Computed values

crystal & space group & system & method & remark & result & observed \\
\hline
Pb2NbRuO6 & P4/mmm & - & DFT (PBE) & - & a 4.053 angstrom; length of lattice vector c 8.020 angstrom; D$_{calc}$ 8.879 g/cm^3; average distance from each atom to its closest neighbor 2.146 angstrom; minimum distance from Ru to its nearest neighbors 2.026 angstrom; longest center-to-vertex distance in the Ru coordination polyhedron 2.038 angstrom & - \\
PbSi3C4 & P3m1 & - & DFT (PBE) & - & cell volume per atom 12 A^3/atom & - \\
C54 TiSi2 & Fddd & +1% biaxial strain in the (001) plane & DFT (PBEsol) & - & DOS within ~0.2 eV of E$_{F}$ 0.373 states/eV per atom & - \\
tetragonal ZrO$_{2}$ & - & - & GW (G₀W₀@PBE) & - & calculated E$_{g}$ 5.6 eV & band gap 5.8 eV (tetragonal) \\
CdHgSe$_{2}$ & P3m1, trigonal & +1.2% uniaxial strain parallel to [1-100] & DFT (PBE) & - & cell volume per atom 30 A^3/atom & - \\
Sr2AgO4 & I4/mmm & +1.5% uniaxial strain along [100], other dimensions held & DFT (PBE) & doubtful & DOS within ~0.2 eV of E$_{F}$ 0.196 states/eV per atom & - \\
HgPb$_{2}$ & I4/mcm, tetragonal & - & DFT (r2SCAN) & - & D$_{calc}$ 11.66 g/cm^3; average distance from each atom to its closest neighbor 3.172 angstrom; a 7.597 angstrom; length of lattice vector c 6.068 angstrom; mean distance d$_{avg}$ of the 10 nearest atoms from the Hg site 3.199 angstrom & HgPb2 (leadamalgam, I4/mmm): density 11.98 g/cm³ (from X-ray cell) \\
HgSnS3 & R-3 & - & DFT-LDA & - & cell volume per atom 22 A^3/atom & - \\